First-principles data

Crystal  Space group  System  Theory  Remark  E$_{surf}$ [J/m^2]
Nb$_4$CAs$_3$(10-10) surface  P6$_3$/mmc  -  r2SCAN meta-GGA  -  2.13
MoOs$_4$B$_5$(10-12) surface  P-6m2  -  r2SCAN meta-GGA  -  3.34
Ca$_2$Sc$_4$O$_7$(01-1) surface  P-1  -  r2SCAN meta-GGA  -  0.87
LaBi$_3$Te$_6$(131) surface  C2/m  -  r2SCAN meta-GGA  -  0.25
Tl$_3$InSb$_2$Te$_2$Se$_4$(0001) surface  P-3m1  -  r2SCAN meta-GGA  may be polar  0.43
Mo3C2  R-3c  (10-14) surface  r2SCAN meta-GGA  -  2.66
ScGa3S6  P-31c  (21-31) surface  r2SCAN meta-GGA  -  0.34
Al$_6$TeO$_{12}$(100) surface  P-1  -  r2SCAN meta-GGA  -  1.62
HgGaAlSiAs$_4$(230) surface  Pc  -  r2SCAN meta-GGA  -  0.54
Mg2ScS3  P-3m1  (01-13) surface  r2SCAN+rVV10  -  0.83
ordered Sr$_{0.5}$Ca$_{0.5}$O$_2$(10-1) surface  C2  -  r2SCAN meta-GGA  -  0.51
Sc2Ti2O7  C2/m  (021) surface  r2SCAN meta-GGA  -  1.12
Ti$_2$Nb$_3$Cu$_2$(107) surface  I4/mmm  -  r2SCAN meta-GGA  -  2.09
La$_2$Rh$_2$O$_7$(110) surface  Fd-3m  -  r2SCAN meta-GGA  -  1.22
Na$_6$Cd$_9$TiSn$_2$O$_{18}$(13-4) surface  C2  -  r2SCAN meta-GGA  -  0.72
Fe$_5$RuBe$_4$Si$_6$(102) surface  I4/mmm  without spin polarization  r2SCAN meta-GGA  -  2.26